Compound  Symmetry  Case  Theory  Remark  Result
SiH3SiHSiH3(ads) → SiH3SiH(ads) + SiH3(ads) on NiSi(010) (Ni–Si termination, axis order b < a < c)  -  -  optB88-vdW//rev-vdW-DF2  the same calculation in rev-vdW-DF2 missed its lab check; the surface itself rearranges; an adsorbate has partly split  forward barrier E_a,fwd, referenced to the adsorbed reactant 0.19 eV
ordered GeSe0.25S0.75  P-1, No. 2  Zr substituting for Ge, at the 2i position of the ordered alloy, a site surrounded by 2 S and 1 Se atoms at 2.48 Å on average  DD-RSH-CAM  less sure for a partly filled d or f shell  (+2/+1) CTL above the VBM 0.63 eV; (+2/+1) CTL below the CBM 0.94 eV; (+1/0) CTL above the VBM 1.30 eV; (+1/0) CTL below the CBM 0.27 eV
cubic boron monoarsenide  -  interstitial He diffusion, path: the lowest for long-range travel, charge 0  HSE06 hybrid DFT  not checked against measurements  lowest principal component of the activation elastic dipole tensor, transition state minus the orientation average of the ground state (positive if the crystal expands) -4.6 eV; ΔP_2 (ΔP_1 ≤ ΔP_2 ≤ ΔP_3), principal values of the saddle-point elastic dipole minus the orientation-averaged ground-state dipole, positive = expansive 5.3 eV; largest principal value of the saddle-point elastic dipole tensor relative to the orientationally averaged ground-state dipole tensor (positive for lattice expansion) 5.3 eV
monoclinic ZrO2  P21/c  N on O's site next to Si on Zr's site, charge +2, spin 1/2, on the O site with 3 Zr at a mean 2.09 Å, about C1 symmetry, nucleus: Zr with 7 O at 2.04 to 2.33 Å, 4.4 Å from the atom with the most spin  HSE06 hybrid DFT  the isotropic part is numerically unsure by about 3 MHz; the isotropic part lacks core polarization  ⁹¹Zr hyperfine interaction tensor eigenvalue closest to zero -3.11 MHz; A(⁹¹Zr) principal value (middle in magnitude) -3.25 MHz; largest-magnitude principal value of the ⁹¹Zr hyperfine tensor -5.24 MHz
4H-carborundum  -  complex of Mg substituting for Si and a Si antisite on the C site, 4H polytype, charge +4, Cs symmetry, local vibrational mode: the highest of 2 found about its light atoms, mostly of atoms other than the defect's Si, in a phonon gap  r2SCAN meta-GGA  its lab check passed, but had no case like this; further local modes may be missing  ω_harm 668 1/cm; harmonic frequency with ¹³C replacing one ¹²C atom 1.97 Å from the defect's Si 656 1/cm
O vacancy with added N near the amorphous La2O3/amorphous SiO2 interface  -  z = 1.8 Å into amorphous La2O3, with z = 0 at interface 1  HSE06 hybrid DFT  one site in one model; this method missed its lab check  isotropic HFCC (14N) of the atom with the largest spin population, charge state +2 23.6 MHz
rutile germanium oxide  -  Mn substituting for Ge, charge -1, spin 2, about D2h symmetry, nucleus: Mn with 6 O at 1.92 to 2.04 Å, part of the defect and with the most spin  HSE06 hybrid DFT  transition-metal guests' couplings missed their lab check; the orbital term is left out, and may be large  ⁵⁵Mn principal hyperfine coupling constant of smallest magnitude -65.4 MHz; ⁵⁵Mn principal HFCC A_ii (intermediate in magnitude) -168 MHz; A(⁵⁵Mn) principal value of largest magnitude -168 MHz; core-polarization contribution to the ⁵⁵Mn isotropic hyperfine constant -241 MHz
HfO2/SiO2 on Si0.75Ge0.25(001) strained to Si  -  Si dangling bond (backed by one Ge, one O and one Si) with added S (charge -1; 0.2 Å into the Si0.75Ge0.25 from the Si0.75Ge0.25/SiO2 interface at the channel's upper face; nearest its centre are S at 1.0 Å, Si at 1.0 Å and O at 2.4 Å) in a stack  PBEsol on HSE06 geometries  atoms' shifts narrowly missed their lab check; one small model of the interface; the alloy is an ordered stand-in  defect-induced initial-state Si 2p CLS of a single atom at 1.0 Å from the centre of the defect -0.39 eV; defect-induced initial-state O 1s CLS of a single atom at 2.4 Å from the centre of the defect -0.38 eV; defect-induced initial-state Ge 2p CLS of a single atom at 2.7 Å from the centre of the defect -0.43 eV; defect-induced initial-state Si 2p CLS of a single atom at 2.8 Å from the centre of the defect -0.42 eV; defect-induced initial-state O 1s CLS of a single atom at 3.0 Å from the centre of the defect -0.32 eV; defect-induced initial-state O 1s CLS of a single atom at 3.2 Å from the centre of the defect -0.34 eV